HSE run on zinc-blende GaAs (F-43m), Pt on Ga's site, in its lowest form at each charge (remark: the spin is unsure) finished: variation in defect formation energy with Fermi level at the top of the valence band, charge state -1, isotropic volume change of -1.5% = -4 meV, variation in defect formation energy with Fermi level at the top of the valence band, charge state -1, isotropic volume change of +1.5% = 3 meV, change in defect formation energy at -2% biaxial strain in the (001) plane, most favorable orientation, charge state -1, Fermi level at the VBM = -177 meV, change in defect formation energy at +2% biaxial strain in the (001) plane, most favorable orientation, charge state -1, Fermi level at the VBM = -214 meV, strain-induced shift in formation energy for the lowest-energy defect orientation, uniaxial stress along [110], -1% strain, q = -1, EF = E_VBM = -82 meV, strain-induced shift in formation energy for the lowest-energy defect orientation, uniaxial stress along [110], +1% strain, q = -1, EF = E_VBM = -90 meV
HSE run on HfO2 (Pca21), Sc on Hf's site next to Sc on Hf's site, in its lowest form at each charge (remark: the pair may not be bound; not checked against measurements) finished: variation in defect formation energy with Fermi level at the top of the valence band, charge state -2, isotropic volume change of -1.5% = 47 meV, variation in defect formation energy with Fermi level at the top of the valence band, charge state -2, isotropic volume change of +1.5% = -44 meV, formation energy at -2% (001) biaxial strain relative to the unstrained crystal, charge state -2, Fermi level at the valence band maximum = -30 meV, formation energy at +2% (001) biaxial strain relative to the unstrained crystal, charge state -2, Fermi level at the valence band maximum = -48 meV, formation energy change ΔE_form at the VBM for defect charge -2 (uniaxial stress ∥ [100], -1% strain) = -41 meV, formation energy change ΔE_form at the VBM for defect charge -2 (uniaxial stress ∥ [100], +1% strain) = 36 meV
HSE run on Si, pair made of vanadium at an interstitial site and substitutional Au, in its lowest form at each charge (remark: the spin is unsure) finished: formation energy change ΔE_form of the defect in charge state 0 for a -1.5% hydrostatic change in cell volume = 91 meV, formation energy change ΔE_form of the defect in charge state 0 for a +1.5% hydrostatic change in cell volume = -89 meV, change in defect formation energy at -2% biaxial strain in the (001) plane, most favorable orientation, charge state 0 = 71 meV, change in defect formation energy at +2% biaxial strain in the (001) plane, most favorable orientation, charge state 0 = -208 meV, ΔE_form (-1% strain, uniaxial stress ∥ [110], q = 0, most stable orientation) = 10 meV, ΔE_form (+1% strain, uniaxial stress ∥ [110], q = 0, most stable orientation) = -72 meV
HSE run on Ga1 N1, pair made of a Ge substitutional on Ga and a F substitutional on N, in its lowest form at each charge (remark: the pair may not be bound; not checked against measurements) finished: variation in defect formation energy with Fermi level at the top of the valence band, charge state +3, isotropic volume change of -1.5% = 162 meV, variation in defect formation energy with Fermi level at the top of the valence band, charge state +3, isotropic volume change of +1.5% = -162 meV, formation energy at -2% (001) biaxial strain relative to the unstrained crystal, charge state +3, Fermi level at the valence band maximum = 528 meV, formation energy at +2% (001) biaxial strain relative to the unstrained crystal, charge state +3, Fermi level at the valence band maximum = -144 meV, strain-induced shift in formation energy for the lowest-energy defect orientation, uniaxial stress along [100], -1% strain, q = +3, EF = E_VBM = 197 meV, strain-induced shift in formation energy for the lowest-energy defect orientation, uniaxial stress along [100], +1% strain, q = +3, EF = E_VBM = 11 meV
HSE run on theta-Al2O3, pair made of an Al vacancy and a Hf substitutional on Al, in its lowest form at each charge (remark: the spin is unsure; the supercell may bias an open shell's anisotropy; not checked against measurements) finished: formation energy change ΔE_form of the defect in charge state 0 for a -1.5% hydrostatic change in cell volume = 128 meV, formation energy change ΔE_form of the defect in charge state 0 for a +1.5% hydrostatic change in cell volume = -130 meV, strain-induced shift in formation energy under -2% in-plane biaxial strain on (001), charge state q = 0 = 250 meV, strain-induced shift in formation energy under +2% in-plane biaxial strain on (001), charge state q = 0 = -362 meV, ΔE^f (q = 0, σ ∥ [100], ε = -1%) = 198 meV, ΔE^f (q = 0, σ ∥ [100], ε = +1%) = -193 meV
HSE run on Hf1 O4 Zr1 (Pc, #7), pair made of a W substitutional on Hf and an Al substitutional on Hf, an ordered alloy, in its lowest form at each charge (remark: the supercell may bias an open shell's anisotropy; not checked against measurements) finished: formation energy change ΔE_form of the defect in charge state 0 for a -1.5% hydrostatic change in cell volume = -154 meV, formation energy change ΔE_form of the defect in charge state 0 for a +1.5% hydrostatic change in cell volume = 129 meV, strain-induced shift in formation energy under -2% in-plane biaxial strain on (001), charge state q = 0 = -304 meV, ΔE^f (q = 0, σ ∥ [100], ε = -1%) = -6 meV, ΔE^f (q = 0, σ ∥ [100], ε = +1%) = -18 meV